AgGa2S3Br [Cm]
functional: PET-OMAD-S (machine-learned potential)
mean atomic volume: 23.2 Å³/atom

BaSrAg₄Al₂ [No. 38], 1/1 superlattice
functional: WC
remark: doubtful: it includes the strain energy of another functional's geometry
formation energy from the elements: -0.23 eV per atom

Mn₂FeGe₃ [No. 65]
functional: DFT (r2SCAN)
net magnetic moment μ: 1.00 μ_B/atom

ScInN₂ [No. 65], 1/1 superlattice
functional: hybrid DFT (HSE06)
mean atomic volume: 15.6 Å³/atom

Co4Ni [Immm]
functional: PBEsol+DMFT
largest long-lived d-shell local moment in the paramagnetic state: 0.793 μ_B
largest instantaneous d-shell magnetic moment: 1.615 μ_B
QP mass enhancement: 2.164

LaYMgAl [No. 99]
functional: DFT (PBEsol)
mean atomic volume: 26.3 Å³/atom

V₄C₂SnGe [No. 187], 1/1 superlattice
functional: PET-MAD-S 1.6 (machine-learned potential)
arithmetic mean of the Voigt and Reuss shear moduli: 87.73 GPa
Hill Young's modulus EH: 219.6 GPa
max. Γ phonon freq. (computed cell): 639.7 1/cm
Poisson's ratio (Hill): 0.252
longitudinal sound speed in the polycrystalline material: 6.174 km/s
isotropic aggregate VS: 3.558 km/s

BaSrCaSnO [No. 47], 3/3 superlattice
functional: MACE-MPA-0+D3(BJ) (machine-learned potential)
formation energy from the elements: -1.61 eV per atom

ScAlTe₂ [No. 187], 2/2 superlattice
functional: hybrid DFT (HSE06)
calculated band gap: 0.00 eV

VSe₂H, free-standing 2D crystal, 2L, θ = 180°, Se atop H
functional: DFT (LDA)
CBM depth below vacuum: 4.60 eV

wurtzite MgS [P63mc]
functional: WC
bulk modulus B: 55 GPa
observed: MgS (Fm-3m): bulk modulus 78.9 GPa

VMoNi₄ [No. 47], 1/1 superlattice
functional: mBEEF
mean atomic volume: 11.5 Å³/atom